Task: estimate the PET-OMAD-S (machine-learned potential) result for Rb2AuCuSe2 in C2/m.
Answer: frequency of the lowest Γ-point optical mode (negative values denote imaginary frequencies) 28.67 cm^-1

Q: What does PBEsol give for Cu4BP in P4/mmm?
A: The frequency of the lowest Γ-point optical mode (negative values denote imaginary frequencies) is 112.5 cm^-1, the phonon-limited in-plane resistivity ρab at 300 K is 7.251 μΩ cm, the c-axis electron-phonon resistivity at 300 K is 9.887 μΩ cm, the λe-ph is 0.402 and the electron mean free path at 300 K is 9.311 nm.

Q: What does r²SCAN give for MgLaAg2Cu2 in P-3m1?
A: The frequency of the lowest Γ-point optical mode (negative values denote imaginary frequencies) is 64.15 cm^-1.

Q: What does r²SCAN give for Ge3Si in P-6m2?
A: The frequency of the lowest Γ-point optical mode (negative values denote imaginary frequencies) is 55.38 cm^-1, the average lattice thermal conductivity at 300 K is 44.94 W m-1 K-1, the in-plane (⊥ c) lattice thermal conductivity at 300 K is 50.94 W m-1 K-1 and the mean phonon thermal conductivity κph at 300 K, excluding phonon-isotope scattering is 50.92 W m-1 K-1.

Task: estimate the PET-OMAD-S (machine-learned potential) result for L12 Ag3Mg.
Answer: frequency of the lowest Γ-point optical mode (negative values denote imaginary frequencies) 107.8 cm^-1

Q: What does PBEsol give for FrAgF5 in C2/m?
A: The frequency of the lowest Γ-point optical mode (negative values denote imaginary frequencies) is 37.91 cm^-1.

Task: estimate the PBEsol result for KYS2 in R-3m ((11-20)-plane biaxial strain: -1%).
Answer: frequency of the lowest Γ-point optical mode (negative values denote imaginary frequencies) 109.7 cm^-1, average ε∞ 5.055 and long-wavelength index of refraction (isotropic average) 2.248

Task: estimate the LDA result for YCu4Zn2 in I4/mmm.
Answer: frequency of the lowest Γ-point optical mode (negative values denote imaginary frequencies) 118.9 cm^-1

Q: What does r²SCAN give for NbWSi2C4 in P3m1?
A: The frequency of the lowest Γ-point optical mode (negative values denote imaginary frequencies) is 88.12 cm^-1.

Task: estimate the PET-MAD-S 1.6 (machine-learned potential) result for stannite CCdTS in I-42m (+3.6% strain along [100], no Poisson relaxation).
Answer: frequency of the lowest Γ-point optical mode (negative values denote imaginary frequencies) 62.71 cm^-1

Q: What does MACE-MPA-0 (machine-learned potential) give for TiGeTe in P4/nmm (in the unit cell of HfGeTe)?
A: The frequency of the lowest Γ-point optical mode (negative values denote imaginary frequencies) is 83.55 cm^-1.

Q: What does r²SCAN give for LaLu3Se4F4 in Imm2 (in the unit cell of LaLu3S4F4)?
A: The frequency of the lowest Γ-point optical mode (negative values denote imaginary frequencies) is 77.45 cm^-1, the average ε∞ is 6.167 and the long-wavelength index of refraction (isotropic average) is 2.483.

Task: estimate the SevenNet-0 (machine-learned potential) result for Ca2InGaN2 in P4mm (at a pressure of 3 GPa).
Answer: frequency of the lowest Γ-point optical mode (negative values denote imaginary frequencies) 74.36 cm^-1

Task: estimate the r²SCAN result for In4AlAs3Sb2 in Imm2.
Answer: frequency of the lowest Γ-point optical mode (negative values denote imaginary frequencies) 36.21 cm^-1

Q: What does HISS give for Nb2PtAl3 in Cmmm ((001)-plane biaxial strain: +2%)?
A: The frequency of the lowest Γ-point optical mode (negative values denote imaginary frequencies) is 52.85 cm^-1.

Task: estimate the HSE06 result for SrInGeH in P3m1.
Answer: frequency of the lowest Γ-point optical mode (negative values denote imaginary frequencies) 98.39 cm^-1

Q: What does PBEsol give for NaTlCdSe2 in C2/m?
A: The frequency of the lowest Γ-point optical mode (negative values denote imaginary frequencies) is 27.88 cm^-1.

Task: estimate the HSE06+D3(BJ) result for 1T-tantalum(IV) sulfide (+2.4% biaxial (0001) strain at constant perpendicular cell length).
Answer: frequency of the lowest Γ-point optical mode (negative values denote imaginary frequencies) 225.5 cm^-1

Q: What does PET-OMat-S (machine-learned potential) give for Sc2SnP in Cmcm?
A: The frequency of the lowest Γ-point optical mode (negative values denote imaginary frequencies) is 62.63 cm^-1.

Task: estimate the PET-OMat-S (machine-learned potential) result for Sr2Pd3O5 in Cmmm.
Answer: frequency of the lowest Γ-point optical mode (negative values denote imaginary frequencies) -154.4 cm^-1

Q: What does SevenNet-l3i5 (machine-learned potential) give for ZnLa3O in Pm-3m (in the unit cell of MgLa3O)?
A: The frequency of the lowest Γ-point optical mode (negative values denote imaginary frequencies) is 39.48 cm^-1.

As measured, unstrained Ta2O5 (phase not stated) has an electronic permittivity of 4.84 (from refractive index squared) and a refractive index of 2.24 (single crystal, at 514.5 nm).
Q: What does r²SCAN give for B-Ta2O5 in C2/c (-1.5% biaxial strain in the (001) plane)?
A: The frequency of the lowest Γ-point optical mode (negative values denote imaginary frequencies) is 83.60 cm^-1, the average ε∞ is 5.121 and the long-wavelength index of refraction (isotropic average) is 2.263.

Task: estimate the PET-OMat-S (machine-learned potential) result for V3Pb in Pm-3n (in the unit cell of V3Pt).
Answer: frequency of the lowest Γ-point optical mode (negative values denote imaginary frequencies) 84.83 cm^-1

Q: What does LDA give for Ta2MoAu in Fm-3m?
A: The frequency of the lowest Γ-point optical mode (negative values denote imaginary frequencies) is 118.4 cm^-1.